Computed values

When a Ga atom (bonded to 4 O at 1.83 to 1.87 Å) in amorphous InGaZnO4 (defect-free, quenched sample 2) is calculated with LAK on r2SCAN geometries (remark: such values missed their lab check; a learned potential made the glass), the quadrupole coupling C_Q of ⁷¹Ga is -15.5 MHz.

When a Ga atom (bonded to 4 O; 3.29 Å from the defect) at an O vacancy holding one H (charge -1; as H on metal; the missing O was bonded to 2 In and 2 Ga; nearest metals In at 1.5 Å, Zn at 1.7 Å, In at 2.3 Å, Ga at 2.8 Å and Ga at 3.7 Å) in amorphous mixed oxide of indium, gallium and zinc in the atomic proportions 4:2:3 is calculated with HSE06 on r2SCAN geometries (remark: such values missed their lab check; a learned potential made the glass; metals trap two of the electrons, and in HSE06 such forms are almost never as stable as charge +1), the quadrupole coupling C_Q of ⁷¹Ga is -6.0 MHz.

When a Ga atom (bonded to 6 O; 3.80 Å from the defect) at an O vacancy holding one H (charge +1; as H on metal; the missing O was bonded to 1 In, 2 Ga and 1 Zn; nearest metals Ga at 1.8 Å, In at 2.0 Å, Ga at 2.5 Å, Zn at 2.6 Å and Ga at 3.7 Å) in amorphous mixed oxide of indium, gallium and zinc in the atomic proportions 1:2:1 is calculated with DFT-r2SCAN (remark: such values missed their lab check; a learned potential made the glass), the quadrupole coupling C_Q of ⁷¹Ga is 17.0 MHz and the field-gradient asymmetry η is 0.27.

We ran LAK on r2SCAN geometries on a Ga atom (bonded to 4 O at 1.82 to 1.89 Å) in amorphous oxide of In and Ga in the atomic ratio 1:5 (quenched structure 1, no defects) (remark: such values missed their lab check; a learned potential made the glass) and found that its quadrupole coupling C_Q of ⁷¹Ga is -15.0 MHz.

When a Ga atom (bonded to 4 O; 3.34 Å from the defect) at interstitial H (charge +1; as a hydroxyl; nearest metals Ga at 2.5 Å, Ga at 2.5 Å, Ga at 2.7 Å, Ga at 3.3 Å and Ga at 3.5 Å) in amorphous oxide of In and Ga in the atomic ratio 1:2 is calculated with DFT-r2SCAN (remark: such values missed their lab check; a learned potential made the glass), the quadrupole coupling C_Q of ⁷¹Ga is 29.1 MHz and the field-gradient asymmetry η is 0.71.

We ran DFT-r2SCAN on a Ga atom (bonded to 5 O; 3.56 Å from the defect) at an O vacancy holding one H (charge +1; as H on metal; the missing O was bonded to 3 Ga; nearest metals Ga at 1.7 Å, Ga at 1.9 Å, Ga at 2.5 Å, Ga at 3.1 Å and Ga at 3.5 Å) in am-Ga₂O₃ (remark: such values missed their lab check; a learned potential made the glass) and found that its quadrupole coupling C_Q of ⁷¹Ga is -12.3 MHz and its field-gradient asymmetry η is 0.83.

When a Ga atom (bonded to 5 O; 3.62 Å from the defect) at interstitial H (charge -1; as a hydroxyl; nearest metals In at 2.6 Å, In at 2.6 Å, Zn at 2.7 Å, In at 2.8 Å and In at 2.8 Å) in amorphous mixed oxide of indium, gallium and zinc in the atomic proportions 4:1:1 is calculated with DFT-r2SCAN (remark: such values missed their lab check; a learned potential made the glass; metals trap two of the electrons, and in HSE06 such forms are almost never as stable as charge +1), the quadrupole coupling C_Q of ⁷¹Ga is -13.7 MHz and the field-gradient asymmetry η is 0.43.

When a Ga atom (with a share of the trapped electrons; neighbours O at 1.88, 1.90 and 2.03 Å; nearest metal Zn at 2.47 Å; 1.57 Å from the defect) at an O vacancy holding one H (charge -1; as H on metal; the missing O was bonded to 1 Ga and 3 Zn; nearest metals Ga at 1.6 Å, Zn at 1.6 Å, Ga at 2.0 Å, Ga at 3.2 Å and Ga at 3.3 Å) in amorphous mixed oxide of indium, gallium and zinc in the atomic proportions 1:3:2 is calculated with LAK on r2SCAN geometries (remark: such values missed their lab check; a learned potential made the glass; it may ionize in a larger cell; metals trap two of the electrons, and in HSE06 such forms are almost never as stable as charge +1; the sign means little, as η is near 1), the quadrupole coupling C_Q of ⁷¹Ga is -23.1 MHz and the field-gradient asymmetry η is 0.86.